Calculations on the reaction La-O + H2O → La-OH + H-O of one molecule with one La-O bond in amorphous LaAlO3 (at one 2.48 Å bond picked as typical, with the attacked La bonded to 8 O, and the leaving O to 4 La at angles of 94°, 98° and 147° to the bond) with rev-vdW-DF2 on r²SCAN+rVV10 geometries (remark: barely checked against measurements; a learned potential made the glass; other bonds change too; probably about 0.2 eV too low, to judge by coupled cluster on molecules; the search is unsure in glasses with a metal; the attacked bond doesn't fully break) yield a transition-state energy (relative to the free gas and the empty glass) of 0.10 eV and an activation barrier (from the molecule's lowest state beside the bond) of 0.17 eV.

Calculations on the boron interstitial (B_i) in cassiterite (SnO2) with DD-RSH-CAM + a hydrogenic model with r²SCAN's band mass (remark: a lower state may be missing; the host's gap may be too wide; this method missed its lab check) yield a transition level above valence band (+3/+2) of 3.92 eV, a transition level below conduction band (+3/+2) of 0.22 eV, a transition level above valence band (+2/+1) of 4.04 eV, a transition level below conduction band (+2/+1) of 0.10 eV, a transition level above valence band (+1/0) of 4.12 eV and a transition level below conduction band (+1/0) of 0.03 eV.

With DFT (r2SCAN), we obtain for LiNbO3 (No. 161) (LiNbO3-type structure, in biaxial tension in (0001), equal strains in the plane, free along its normal) a mean in-plane true stress (at 0.8% biaxial strain) of 1.76 GPa, a mean in-plane true stress (at 2% biaxial strain) of 4.06 GPa and a mean in-plane true stress (at 4% biaxial strain) of 7.34 GPa.

With RPBE ΔSCF on r²SCAN+rVV10 geometries, we obtain for a C atom (bonded to 2 H, O and C; one of 4 alike) of intact adsorbed Si(OEt)4 on Ru(0001), with a quarter layer of O in hcp hollows (2×2) (coverage 0.99 per nm²) (remark: not checked against measurements; the hole is probably overscreened in this small cell) a core-level C 1s binding-energy shift (relative to C bonded to 2 H, O and C in gaseous Si(OEt)4, after adding the adsorbate-free surface's work function) of -0.55 eV.

With DFT-PBEsol, we obtain for H interstitial at the 1/2⟨111⟩ screw dislocation in Mo (No. 229) (Burgers vector 1/2⟨111⟩, line along ⟨111⟩, one defect per 8.1 Å of line) a distance from H to its nearest atom (in the bulk) of 1.82 Å and a Löwdin charge of H (in the bulk) of -0.13 e.

Calculations on the product complex that precedes separation into CH3CHOH and Si(OH)(OSiH3)3 in the vapor-phase CH3CH2OH + Si(O)(OSiH3)3 reaction (doublet; second reactant: a molecular model of a non-bridging oxygen, which is an Si-O radical; surface modeled: silica) with PW6B95-D3(BJ)//ωB97X-D3(BJ) (remark: not checked against measurements) yield an enthalpy at 298 K relative to the separated reactants of -146.8 kJ/mol.

Calculations on gaseous Zr(CF3)(OMe)3 with PBE0-D3(BJ) yield a dipole moment of 5.26 D, a HOMO energy of -7.62 eV, a calculated HOMO-LUMO gap of 7.07 eV, a zero-point energy of 360.2 kJ/mol, a standard entropy at 298 K of 554 J/(mol K) and a harmonic wavenumber of the strongest infrared band of 1202 cm-1.

Calculations on the removal of one surface atom as CH2(g) on initially bare diamond(100), with symmetric dimers (2×1), after adsorbing 2.0 H per nm² (1.01 nm² cell) with HSE06//r²SCAN+rVV10 (remark: not checked against measurements; an upper bound; r2SCAN+rVV10's magnetism here may be an artefact) yield a removal energy (at the easiest site found, with any ligands taken from the surface) of 10.73 eV.

With hybrid DFT (HSE06), we obtain for (Ca, W) co-doped monoclinic Hf0.5Zr0.5O2 (P21/c) with 6.25% Ca and 6.25% W on the cation sites (stress-free, one quasi-random Hf14Zr14Ca2W2O64 cell) (remark: not checked against measurements) a shortest edge of the pseudocubic cell of 5.147 Å, a middle edge of the pseudocubic cell of 5.187 Å and a longest edge of the pseudocubic cell of 5.320 Å.

With PBEsol ΔSCF on r²SCAN geometries, we obtain for a complex of boron at the gallium position and oxygen at the nitrogen position (B_Ga–O_N) in GaN (charge +1, atom: B with 3 N at 1.53 to 1.54 Å, part of the defect) (remark: such values missed their lab check, which had only other elements) a core-level B 1s binding-energy shift (relative to B on Ga's site at charge 0) of 0.35 eV.

With HISS, we obtain for an interstitial O2 molecule in amorphous In-Ga-Zn oxide (In:Ga:Zn = 2:1:2) (at a site beside a void where it rests at charge 0 as a triplet O2 molecule, with O bonded to Zn at 2.45 Å, and O bonded to no metal) (remark: a learned potential made the glass; not checked against measurements, and a related check on crystals missed; one site in one model; includes a lasting rearrangement of the glass) an effective correlation energy U of 0.51 eV.

With r²SCAN+rVV10, we obtain for a free-standing (011) film of 8 cation layers cut from polar orthorhombic (Pca21) ZrO2 (polar axis c, with 1 × (O²⁻ added on the positive face and O²⁻ taken off on the negative face) per 38 Å² cell) (remark: not checked against measurements; includes the effect of the field from its faces' net charge; it may have no barrier to the lower form; rough, as the bare film leaves this phase; only metastable) an energy change from the bare film (per pair of charges put on the faces, negative if favorable) of 1.701 eV.

With HSE06 on r²SCAN geometries, we obtain for a Ga atom (neighbours O at 1.83, 1.88, 1.88 and 1.88 Å; nearest metal In at 3.18 Å; 2.4 Å from the defect) at interstitial H (charge 0; as H on metal; nearest metals Zn at 1.8 Å, Ga at 2.1 Å, Ga at 2.4 Å, Ga at 2.6 Å and Ga at 3.3 Å) in amorphous InGaZnO4 (cooled at 3 K/ps) (remark: a learned potential made the glass; the structure isn't a minimum in HSE06; this method's Ga and In couplings were 30 to 70% too small in two measured radicals; the isotropic part lacks core polarization; this form is never the stable one in HSE06) an isotropic ⁶⁹Ga hyperfine coupling of -44.6 MHz, a principal ⁶⁹Ga hyperfine value (smallest in size) of -43.3 MHz, a principal ⁶⁹Ga hyperfine value (middle in size) of -44.4 MHz and a principal ⁶⁹Ga hyperfine value (largest in size) of -46.1 MHz.

With r²SCAN on r²SCAN+rVV10 geometries, we obtain for a surface Si atom (bonded to 3 N; 0.5 Å below the surface's top heavy atom; one of 9 alike) of pristine (0001) facet of β-phase Si3N4 (remark: the surface is metastable, as it has a lower form) a Bader charge of Si (ground state) of 2.91 e.

With PBE0-D3(BJ)//ωB97X-D3(BJ), we obtain for the gas-phase dissociative ionization e⁻ + MoMeCl5 → MoMeCl4 + Cl⁺ + 2 e⁻ (remark: not checked against measurements) a thermochemical threshold energy at 0 K of 14.26 eV.

Calculations on the etch reaction LaF3(s) + 2 H2(g) → LaH2F(g) + 2 HF(g) of bulk LaF3 (P-3c1) with HSE06-D3(BJ)//r²SCAN+rVV10 (remark: only r2SCAN+rVV10 has a lab check's verdict) yield an overall reaction energy per atom removed of 9.11 eV.

With RPBE//rev-vdW-DF2, we obtain for cyclo[CH(SiH2)CHCHCHCH] adsorbed on Si/Ti-terminated C54-TiSi2(131) (axes a < b < c) (remark: the same calculation in rev-vdW-DF2 missed its lab check; an adsorbate has partly split; some starts fell apart, so it may be short-lived) a formation energy (against SiH4(g), CH4(g) and H2(g)) of 6.03 eV.

With r²SCAN+rVV10//rev-vdW-DF2, we obtain for the reaction cyclo[C(CH2CH3)(SiI3)CHCHCHCH]* → (EtCp)* + SiI3* on Ru/Si-terminated CsCl-type RuSi(110) (remark: the same calculation in rev-vdW-DF2 missed its lab check; a lower path, on which other bonds change too, may exist; only an estimate, as no saddle converged) an activation barrier from the adsorbed reactant of 0.76 eV and an energy of the transition state relative to the gas-phase reactant of -0.78 eV.

With DFT (r2SCAN), we obtain for a C3≡Si• dangling bond near the SiO2/4H-SiC polar-face interfaces, model 3 (0.7 Å into the 4H-SiC from interface 1, the Si face, (0001), of 4H-SiC against SiO2) (remark: one site in one model; the same calculation in HSE06 failed its lab check) an effective correlation energy U (charge 0) of 1.37 eV.

With r²SCAN on r²SCAN+rVV10 geometries, we obtain for reacted hexafluorobutadiene (split into C4HF5 (with H from the slab, on N) and F (with no bond to the surface)) on AlN(0001), with NH2 on three in four of the top Al atoms and NH3 on the rest (coverage 1.00 per nm²) (remark: the slab has an unscreened polarization field; other products may be lower) a shift of the vacuum level by the adsorbate (relative to the adsorbate-free surface) of 1.80 eV.

With HSE06 ΔSCF on r²SCAN+rVV10 geometries, we obtain for a B atom (bonded to 3 F, and to O of the surface) of intact adsorbed BF3 on (101) face of alpha-cristobalite SiO2 with 2.4 O-bound trimethylsilyl groups and 2.4 OH groups per square nanometre (coverage 0.61 per nm²) (remark: its lab check passed, but had no case like this; one of several forms of this termination) a core-level B 1s binding energy (from the vacuum level of the adsorbate-free surface, calibrated to one measured line) of 199.93 eV.

Calculations on an Re self-adatom on Re(0001) with DFT-PBEsol (remark: the same calculation in r2SCAN+rVV10 missed its lab check on barriers) yield a hopping diffusion barrier in the easiest direction of 0.503 eV.

Calculations on the tantalum interstitial (Ta_i) in In3AlAs4 (No. 215) (an ordered alloy, in the growth that favours it most, with chemical potentials relative to the elements of -0.6 eV for Ta) with r²SCAN+rVV10 with HSE06 band edges (remark: a lower state may be missing; not checked against measurements) yield a formation energy with Fermi level at valence band top (charge +3) of 2.58 eV, a formation energy with Fermi level at valence band top (charge +2) of 3.16 eV, a formation energy with Fermi level at valence band top (charge +1) of 3.87 eV and a formation energy with Fermi level in mid gap of 4.14 eV.

Calculations on an isolated pair of neutral Ge and Pt atoms (lowest electronic state found, classical scattering by the repulsive part of the potential, by centre-of-mass energy) with scalar-relativistic LDA (remark: not checked against measurements) yield a momentum-transfer cross section (at 100 eV) of 4.58 Å², a momentum-transfer cross section (at 300 eV) of 3.04 Å², a momentum-transfer cross section (at 1000 eV) of 1.73 Å² and a momentum-transfer cross section (at 3000 eV) of 0.967 Å².

Calculations on molybdenum at the lead position (Mo_Pb) in tetragonal PbTiO3 (No. 99) (with the pure elements as reservoirs) with rev-vdW-DF2 with HSE06 band edges (remark: not checked against measurements) yield a formation energy with Fermi level in mid gap of 1.05 eV and a most stable charge with Fermi level in mid gap of 2 e.

Calculations on an In atom (with a share of the trapped electrons; neighbours O at 2.09, 2.20 and 2.27 Å; nearest metal In at 3.09 Å; 1.62 Å from the defect) at an O vacancy (charge 0; the missing O was bonded to 4 In; nearest metals In at 1.6 Å, In at 2.1 Å, In at 2.1 Å and In at 2.7 Å) in non-crystalline In2O3 with DFT (r2SCAN) (remark: not checked against measurements; a learned potential made the glass; it may ionize in a larger cell; with the core hole its sign may differ) yield an initial-state In 1s binding-energy shift (relative to its element's mean in the defect-free film) of 0.46 eV and an initial-state In 1s binding-energy shift (relative to the same atom without the defect) of 0.10 eV.

With transition-state theory on ωB97M-V//r²SCAN+rVV10, we obtain for the reaction Si3H8(g) + H* → Si2H5* + SiH4(g) (exchange with a surface group; the molecule's Si atom gives one of its own H atoms to the leaving group, and takes the surface's) at a surface Si atom at a step's edge on hydrogen-covered silicon (001)-2×1 surface containing nonrebonded SB steps (4.73 nm² cell) (remark: not checked against measurements) a log10 of the rate constant of crossing the barrier in s⁻¹ (from the adsorbed state, 800 °C) of 4.8 and a log10 of the rate constant of crossing the barrier in s⁻¹ (from the adsorbed state, 1000 °C) of 5.9.

With PBE0-D3(BJ)//ωB97X-D3(BJ), we obtain for the gas-phase dissociative electron attachment e⁻ + V(CF3)Cl3 → V(CF3)Cl2⁻ + Cl (remark: not checked against measurements) a thermochemical threshold energy at 0 K of 0.23 eV.

Calculations on an O atom (neighbours Zn at 1.92 Å (which has 4 O), Zn at 2.08 Å (4 O), In at 2.14 Å (5 O), In at 2.15 Å (5 O); 3.33 Å from the defect) at an O vacancy (charge +2; the missing O was bonded to 3 In and 1 Zn; nearest metals Zn at 2.1 Å, In at 2.2 Å, In at 2.8 Å, In at 2.9 Å and Ga at 3.1 Å) in amorphous indium gallium zinc oxide with an atomic ratio of In:Ga:Zn = 2:1:1 (1 eV broadening, energy scale calibrated to ZnO's measured peak) with r²SCAN with a full core hole (remark: not checked against measurements; a learned potential made the glass; includes a lasting rearrangement of the glass) yield a peak cross-section of the O K-edge absorption (1st of 4 peaks) of 0.86 Mb, a peak cross-section of the O K-edge absorption (2nd of 4 peaks) of 0.77 Mb, a peak cross-section of the O K-edge absorption (3rd of 4 peaks) of 0.69 Mb and a peak cross-section of the O K-edge absorption (4th of 4 peaks) of 0.39 Mb.

Calculations on a Zn atom (neighbours O at 1.95, 1.97 and 2.15 Å; H at 1.61 Å; nearest metal Zn at 2.68 Å; 1.61 Å from the defect) at interstitial H (charge -1; as H on metal; nearest metals Zn at 1.6 Å, Zn at 1.7 Å, Zn at 2.7 Å, Zn at 2.8 Å and In at 2.8 Å) in indium zinc oxide (amorphous, 1 In per 5 Zn) with HSE06 on r²SCAN geometries (remark: such values missed their lab check; a learned potential made the glass; usually not the lowest form at this charge) yield a quadrupole coupling C_Q of ⁶⁷Zn of -28.8 MHz and a field-gradient asymmetry η of 0.63.

Calculations on hafnium atoms randomly occupying silicon lattice sites in HfSi2 (No. 63) (5.9 per 100 lattice sites, or 9% of the Si sites) with DFT-PBEsol (remark: many defects may have changed form on relaxing; a cell changed shape, which a film might not allow) yield a root-mean-square displacement of the atoms from their lattice sites of 0.27 Å and a largest principal strain against the perfect crystal at equal volume (in any cell, uncertain by up to 2 points) of 3.4 %.

With r²SCAN+rVV10, we obtain for a (010)-oriented freestanding β-Ga2O3 (C2/m) film 9 cation layers thick (indexed on a 12.2 × 3.0 × 5.8 Å cell, bare) (remark: not checked against measurements) an effective coordination number in cation layer 1 (counted from the surface, mean of both faces) of 3.6, an effective coordination number in cation layer 2 (counted from the surface, mean of both faces) of 4.4, an effective coordination number in cation layer 3 (counted from the surface, mean of both faces) of 4.9, an effective coordination number in cation layer 4 (counted from the surface, mean of both faces) of 4.9 and an effective coordination number in cation layer 5 (counted from the surface, mean of both faces) of 4.9.